Calculated properties

When cubic CuAg in Fd-3m, No. 227 is calculated with EAM (force field), the volume is 14.9 Å³/atom. When hexagonal Mo3Rh2Ni in P-6m2, No. 187 is calculated with PBEsol (remark: without LO-TO splitting), the highest zone-center phonon is 246 cm-1. When monoclinic HfZrGe2O8 in Cm, No. 8 (at 10 GPa) is calculated with r²SCAN, the lowest optical phonon at the zone centre (negative if imaginary) is 87.80 cm⁻¹, the mean electronic relative permittivity is 3.870 and the long-wavelength refractive index (mean over directions) is 1.967. When orthorhombic Ti4CN3 in Cmmm, No. 65 is calculated with PBEsol, the volume is 9.4 Å³/atom.